Calculated properties

Formula & Space group & Theory & Result & measured \\
\hline
LiO2Tl & I4_1/amd, No. 141 & r2SCAN shifted to the HSE06 gap & index of refraction at 589 nm for light polarized perpendicular to the c-axis 2.54; refractive index nc at 589 nm 2.50 & - \\
MnSO4·H2O & C2/c & r2SCAN+U shifted to the HSE06 gap & index of refraction at 589 nm for light polarized 49° from the c-axis 1.59; refractive index along the b axis at 589 nm 1.61; refractive index at 589 nm in a direction 24° from the a axis 1.65 & refractive index = 1.562 (szmikite, at 589 nm) \\
AgS2Sc & R-3m, No. 166 & r2SCAN shifted to the HSE06 gap & index of refraction at 589 nm for light polarized perpendicular to the c-axis 2.93; refractive index nc at 589 nm 2.81 & - \\
Rb2Tl2SnCl6 & C2/m & r2SCAN+rVV10 shifted to the HSE06 gap & index of refraction at 589 nm for light polarized 32° from the c-axis 1.91; refractive index along the b axis at 589 nm 1.98; refractive index at 589 nm in a direction 52° from the a axis 1.98 & - \\
B4FeO7 & P2_1/m, No. 11 & r2SCAN+U shifted to the HSE06 gap & index of refraction at 589 nm for light polarized 10° from the c-axis 1.75; refractive index at 589 nm nearly parallel to a* 1.76; refractive index along the b axis at 589 nm 1.78 & - \\
HgSn2Sr4 & R-3m, No. 166 & r2SCAN shifted to the HSE06 gap + SOC & index of refraction at 589 nm for light polarized perpendicular to the c-axis 3.22; refractive index nc at 589 nm 3.29 & - \\
Pb5S6Sr & C2/m, No. 12 & r2SCAN+rVV10 shifted to the HSE06 gap & refractive index at 589 nm in a direction 35° from the a axis 4.00; refractive index along the b axis at 589 nm 4.01; index of refraction at 589 nm for light polarized 16° from the c-axis 4.10 & - \\
PbMnO(BO3) & Pnma & r2SCAN+U shifted to the HSE06 gap & index of refraction along a at a wavelength of 589 nm 2.05; refractive index along the b axis at 589 nm 2.22; refractive index nc at 589 nm 2.23 & - \\
GeKS4Y & P2_1, No. 4 & r2SCAN+rVV10 shifted to the HSE06 gap & refractive index at 589 nm nearly normal to the ab plane 2.23; refractive index along the b axis at 589 nm 2.30; refractive index at 589 nm in a direction 3° from the a axis 2.35 & - \\
Br5Y2 & P2_1/m, No. 11 & r2SCAN+rVV10 shifted to the HSE06 gap & refractive index at 589 nm in a direction 31° from the a axis 1.96; refractive index along the b axis at 589 nm 2.22; index of refraction at 589 nm for light polarized 32° from the c-axis 2.36 & - \\
Ag2BaF2SrTe2 & P4mm, No. 99 & r2SCAN shifted to the HSE06 gap & index of refraction at 589 nm for light polarized perpendicular to the c-axis 2.70; refractive index nc at 589 nm 2.60 & - \\
C12H15NO5S & P2_1, No. 4 & r2SCAN+rVV10 shifted to the HSE06 gap & index of refraction at 589 nm for light polarized 28° from the c-axis 1.58; refractive index along the b axis at 589 nm 1.73; refractive index at 589 nm in a direction 40° from the a axis 1.77 & - \\
Pu2Rb3ScTe6 & C2/m, No. 12 & r2SCAN+rVV10 shifted to the HSE06 gap & refractive index at 589 nm nearly normal to the ab plane 2.40; refractive index along the b axis at 589 nm 2.78; refractive index at 589 nm in a direction 4° from the a axis 2.80 & - \\
SrBi2PdO6 & R3 & r2SCAN shifted to the HSE06 gap & index of refraction at 589 nm for light polarized perpendicular to the c-axis 2.88; refractive index nc at 589 nm 2.71 & - \\
O8Sn3Zn2 & C2/m, No. 12 & r2SCAN shifted to the HSE06 gap & refractive index n at 589 nm for polarisation normal to (100) 1.92; refractive index nc at 589 nm 1.96; refractive index along the b axis at 589 nm 1.97 & - \\
BaF4O2W & P2/c, No. 13 & r2SCAN shifted to the HSE06 gap & refractive index along the b axis at 589 nm 1.69; refractive index nc at 589 nm 1.71; refractive index n at 589 nm for polarisation normal to (100) 1.73 & - \\
Cs6Fe3Br14 & P1 & r2SCAN+U+rVV10 shifted to the HSE06 gap & refractive index at 589 nm in a direction 4° from the a axis 1.87; index of refraction at 589 nm for light polarized 6° from the c-axis 1.94; refractive index n for 589 nm light polarised nearly perpendicular to (010) 1.94 & - \\
Ce3Rb3Se8Th & R-3m, No. 166 & r2SCAN+rVV10 shifted to the HSE06 gap & index of refraction at 589 nm for light polarized perpendicular to the c-axis 2.16; refractive index nc at 589 nm 2.01 & - \\
C11H22N2S4 & P21 & r2SCAN+rVV10 shifted to the HSE06 gap & refractive index at 589 nm in a direction 9° from the a axis 1.67; refractive index at 589 nm nearly normal to the ab plane 1.88; refractive index along the b axis at 589 nm 1.93 & - \\
CrIO6Rb & C2, No. 5 & r2SCAN shifted to the HSE06 gap & index of refraction at 589 nm for light polarized 16° from the c-axis 1.78; refractive index for 589 nm light polarised at an angle of 16° to the b-axis 1.96; refractive index at 589 nm in a direction 23° from the a axis 2.01 & - \\
Ag2CmO4 & C2/c & r2SCAN shifted to the HSE06 gap & refractive index at 589 nm nearly parallel to a* 2.94; index of refraction at 589 nm for light polarized 8° from the c-axis 3.28; refractive index along the b axis at 589 nm 3.69 & - \\
AsBrEuO2 & P2_1/m, No. 11 & r2SCAN shifted to the HSE06 gap & refractive index at 589 nm nearly parallel to a* 2.04; index of refraction at 589 nm for light polarized 6° from the c-axis 2.18; refractive index along the b axis at 589 nm 2.26 & - \\
AsBr6LiNa2 & R3, No. 146 & r2SCAN+rVV10 shifted to the HSE06 gap & index of refraction at 589 nm for light polarized perpendicular to the c-axis 2.17; refractive index nc at 589 nm 2.14 & - \\
CdCu2S4Si & I-42m, No. 121 & r2SCAN shifted to the HSE06 gap & index of refraction at 589 nm for light polarized perpendicular to the c-axis 2.65; refractive index nc at 589 nm 2.67 & - \\
C4H6O6 & P2_1, No. 4 & r2SCAN+rVV10 shifted to the HSE06 gap & refractive index along the b axis at 589 nm 1.57; index of refraction along a at a wavelength of 589 nm 1.61; refractive index at 589 nm normal to the ab plane 1.65 & - \\
CsHo2Ag3Te5 & Cmcm & r2SCAN+rVV10 shifted to the HSE06 gap & index of refraction along a at a wavelength of 589 nm 3.46; refractive index along the b axis at 589 nm 3.39; refractive index nc at 589 nm 3.61 & - \\
SrAg2SnSe2S2 & C2 & r2SCAN+rVV10 shifted to the HSE06 gap & refractive index n at 589 nm for polarisation normal to (100) 2.68; refractive index along the b axis at 589 nm 3.05; refractive index nc at 589 nm 3.06 & - \\
S4SeZn5 & P3m1, No. 156 & r2SCAN shifted to the HSE06 gap & index of refraction at 589 nm for light polarized perpendicular to the c-axis 2.42; refractive index nc at 589 nm 2.44 & - \\
Ag2MnS6Ti2 & P-31m, No. 162 & r2SCAN shifted to the HSE06 gap & index of refraction at 589 nm for light polarized perpendicular to the c-axis 3.60; refractive index nc at 589 nm 4.08 & - \\
K2O8PrRbV2 & P-3m1, No. 164 & r2SCAN shifted to the HSE06 gap & index of refraction at 589 nm for light polarized perpendicular to the c-axis 1.83; refractive index nc at 589 nm 1.90 & - \\
Co3Fe4O24P6 & P-1, No. 2 & r2SCAN+U shifted to the HSE06 gap & refractive index at 589 nm in a direction 47° from the a axis 1.89; refractive index for 589 nm light polarised at an angle of 15° to the b-axis 1.93; index of refraction at 589 nm for light polarized 22° from the c-axis 1.95 & - \\
MgNbO6Ru & P4_2nm, No. 102 & r2SCAN shifted to the HSE06 gap & index of refraction at 589 nm for light polarized perpendicular to the c-axis 2.85; refractive index nc at 589 nm 2.91 & - \\